Simulation summary

Within r²SCAN, an O atom (bonded to 2 In and 1 Ga; 3.05 Å from the defect) at interstitial H (charge +1; as a hydroxyl; nearest metals Zn at 2.3 Å, Ga at 2.4 Å, Zn at 2.8 Å, In at 3.0 Å and Ga at 3.1 Å) in amorphous InGaZnO₄ (remark: not checked against measurements; a learned potential made the glass; the structure isn't a minimum in HSE06; includes a lasting rearrangement of the glass; without the cell's charged background, about 0.2 eV higher per unit of positive charge; with the core hole its sign may differ) is found to have an initial-state oxygen 1s core-electron binding energy minus its mean value in the film without defects of -0.33 eV and a change in the atom's initial-state O 1s binding energy on introducing the defect of 0.20 eV.